Simulation summary

the reaction NiCp(NO)* → Ni(Cp)* + NO* on Al/Ni-terminated NiAl(110) precovered with 6.4 CH3 per nm², 0.94 nm² cell by harmonic transition-state theory on RPBE//rev-vdW-DF2 (remark: the saddle has no imaginary mode on a rigid slab; may be too fast, as any rise to the separated fragments isn't counted) → log10 of the reaction probability per collision from the gas (300 °C, if the layer doesn't block it) -17.2
the reaction MoO2I2* → MoOI2* + O* on Mo(110) precovered with 5.3 I per nm², 1.12 nm² cell by harmonic transition-state theory on RPBE//rev-vdW-DF2 (remark: the barrier may be too high, as the path starts above the reactants' lowest state; the layer rearranges into a higher form than its reference, and a lower one may exist; may be too fast, as any rise to the separated fragments isn't counted) → log10 of the reaction probability per collision from the gas (300 °C, if the layer doesn't block it) -12.4
surface reaction Mo(C6H6)2* → Mo(C6H6)* + C6H6* over Si-terminated tetragonal MoSi2(112) pre-covered by 3.6 adsorbed N(CH3)2 per square nanometre, 1.65 nm² cell by harmonic transition-state theory on RPBE//rev-vdW-DF2 (remark: the barrier may be too high, as the path starts above the reactants' lowest state; only an estimate, as no saddle converged; may be too fast, as any rise to the separated fragments isn't counted) → log10 of the reaction probability per collision from the gas (300 °C, if the layer doesn't block it) -44.9
the reaction Ti(CH3CH(CH3)O)4* → Ti(CH3CH(CH3)O)3(CH3C(CH3)O)* + H* on Si-terminated C54-TiSi2(111) precovered with 7.7 CH3 per nm², 1.82 nm² cell by harmonic transition-state theory on optB88-vdW//rev-vdW-DF2 (remark: the same calculation in rev-vdW-DF2 missed its lab check on clean surfaces' barriers; the surface itself rearranges; a lower path may have been missed; may be too fast, as any rise to the separated fragments isn't counted) → log10 of the reaction probability per collision from the gas (300 °C, if the layer doesn't block it) -13.9